First-principles data

r2SCANh run on Zr3Mo8SiO32 [P1, No. 1], spin-unpolarized finished: computed bandgap = 3.89 eV
the study of a defect (r2SCAN+rVV10, against HSE06's band edges) run on Cs2Sn2ICl5 [Amm2, No. 38], Se_Cl finished: defect formation energy for a midgap Fermi level, minimized over the allowed atomic chemical potentials = -0.13 eV, ΔH_f of the defect at E_F = E_VBM + E_g/2 on its energetically preferred site, in its most favorable growth limit = -0.13 eV
r2SCAN+U run on Sr8Mn3N8 [C2/m] finished: mass density = 4.44 g/cm³, decomposition energy ΔE_d (compound minus competing phases) = -4 meV/atom, D(E_F) = 0.21 per eV per atom
r2SCAN run on CaNi2Si2 [I4/mmm, No. 139] finished: mean atomic volume = 15.1 Å³/atom